When Ca on Al's site next to Ca on Al's site in wurtzite AlN (P63mc) (charge -1, spin 1/2, about Cs symmetry, nucleus: Al with 4 N at 1.87 to 1.90 Å, 4.5 Å from the atom with the most spin, mean of 2 alike) is calculated with PBEsol on HSE06 geometries (remark: the isotropic part lacks core polarization), the a_iso(²⁷Al) is 0.92 MHz and the ²⁷Al anisotropic hyperfine constant b (A∥ = a + 2b) is 1.58 MHz.

When the complex formed by a Ca substitutional on Al and a Si substitutional on Al in alpha-Al2O3 (charge +2, spin 1, about C1 symmetry, nucleus: Al with 6 O at 1.80 to 2.15 Å, 5.86 Å from the atom with the most spin) is calculated with DD-PBE0 on HSE06 geometries (remark: the isotropic part lacks core polarization), the a_iso(²⁷Al) is -13.8 MHz and the ²⁷Al anisotropic hyperfine constant b (A∥ = a + 2b) is 0.33 MHz.